First-principles data

- electron-impact ion-pair formation from gas-phase Li(OAc) giving Li⁺ + OAc⁻: PBE0-D3(BJ)//ωB97X-D3(BJ) (remark: not checked against measurements) thermochemical threshold Eth(0 K) 7.44 eV
- the gas-phase ion-pair formation e⁻ + MoCl2Br → MoCl2⁺ + Br⁻ + e⁻: r2SCAN-D4//ωB97X-D3(BJ) (remark: not checked against measurements) thermochemical threshold Eth(0 K) 8.65 eV
- gas-phase ion-pair formation e⁻ + RuCpEt → RuCp⁺ + C2H5⁻ + e⁻: PBE0-D3(BJ)//ωB97X-D3(BJ) (remark: not checked against measurements) thermochemical threshold Eth(0 K) 9.16 eV
- gas-phase dissociative ionization e⁻ + Ru(allyl)I → Ru(allyl)⁺ + I + 2 e⁻: PBE0-D3(BJ)//ωB97X-D3(BJ) (remark: not checked against measurements) thermochemical threshold Eth(0 K) 9.60 eV
- electron-attachment-induced cleavage of vapor-phase MoOF3 into neutral MoOF2 and the atomic fluorine anion: B2GP-PLYP-D3(BJ)//ωB97X-D3(BJ) (remark: not checked against measurements) thermochemical threshold Eth(0 K) 1.32 eV
- electron-attachment-induced cleavage of vapor-phase Nb(O)H into neutral NbO and the atomic hydrogen anion: ωB97M-V//ωB97X-D3(BJ) (remark: not checked against measurements) thermochemical threshold Eth(0 K) 2.02 eV
- gas-phase DEA channel Ta(SH)2 + e⁻ → Ta(SH) + SH⁻: CCSD(T)//ωB97X-D3(BJ) (remark: not checked against measurements; a ground state's spin is unsure) thermochemical threshold Eth(0 K) 1.74 eV
- the gas-phase dissociative ionization e⁻ + SiMe(OMe)2 → SiMe(OMe)⁺ + OCH3 + 2 e⁻: ωB97M-V//ωB97X-D3(BJ) (remark: not checked against measurements) thermochemical threshold Eth(0 K) 11.06 eV
- gas-phase dissociative electron attachment e⁻ + SiMe2(OiPr) → SiMe(OiPr)⁻ + CH3: r2SCAN-D4//ωB97X-D3(BJ) (remark: not checked against measurements) thermochemical threshold Eth(0 K) 1.98 eV
- electron-attachment-induced CF3 loss from gas-phase Zr(CF3)Cl3 giving ZrCl3⁻: B2GP-PLYP-D3(BJ)//ωB97X-D3(BJ) (remark: not checked against measurements; a ground state's spin is unsure; spin-contaminated) thermochemical threshold Eth(0 K) 1.48 eV
- electron-impact production of S⁺ from gaseous SeS with neutral Se and 2 free electrons in the final state: r2SCAN-D4//ωB97X-D3(BJ) (remark: not checked against measurements) thermochemical threshold Eth(0 K) 14.51 eV
- gas-phase dissociative ionization e⁻ + PCl2(NEtMe) → PCl2⁺ + NEtMe + 2 e⁻: CCSD(T)//ωB97X-D3(BJ) (remark: not checked against measurements) thermochemical threshold Eth(0 K) 11.73 eV
- the gas-phase dissociative electron attachment e⁻ + RuCl3Br → RuCl3 + Br⁻: r2SCAN-D4//ωB97X-D3(BJ) (remark: not checked against measurements; a ground state's spin is unsure) thermochemical threshold Eth(0 K) -1.17 eV
- gas-phase dissociative ionization e⁻ + Hf(NEtMe) → Hf⁺ + NEtMe + 2 e⁻: ωB97M-V//ωB97X-D3(BJ) (remark: not checked against measurements; spin-contaminated; an atom's spin-orbit lowering may be too small) thermochemical threshold Eth(0 K) 10.28 eV
- the gas-phase dissociative electron attachment e⁻ + SiH2Br2 → SiH2Br + Br⁻: PBE0-D3(BJ)//ωB97X-D3(BJ) (remark: not checked against measurements) thermochemical threshold Eth(0 K) 0.60 eV
- gas-phase ion-pair formation e⁻ + GaH2(OtBu) → GaH(OtBu)⁺ + H⁻ + e⁻: r2SCAN-D4//ωB97X-D3(BJ) (remark: not checked against measurements) thermochemical threshold Eth(0 K) 9.30 eV